Calculated properties

When electrons in the conduction band of triclinic Ba2YGaS5 in P-1 is calculated with HSE06 + spin-orbit coupling, the thermoelectric power (TEP) at 900 K with doping of 1e+21 per cubic centimetre is -45 uV/K.